{"formula": "NiAs2O4", "sg": "P42/mbc", "case": "element: Ni", "xc": "PBEsol+U+V", "average linear-response Hubbard U [eV]": 8.16, "average metal–ligand intersite Hubbard V from linear response [eV]": 0.93, "d character of the VBM (PBEsol+U+V) [%]": 1}
{"formula": "Cu₂NiSiO₅", "sg": "C2/m, monoclinic", "case": "element: Cu", "xc": "PBEsol+U+V", "average linear-response Hubbard U [eV]": 9.19, "average metal–ligand intersite Hubbard V from linear response [eV]": 0.99, "d character of the VBM (PBEsol+U+V) [%]": 15}